With DFT-r2SCAN, we obtain for Ca3Pt4Al4 (I-43m) an absorption cross section per unit volume of a small sphere in water from 400 to 700 nm of 26 μm²/μm³ and an absorption cross section per unit volume of a small sphere in water from 700 to 1350 nm of 5.6 μm²/μm³.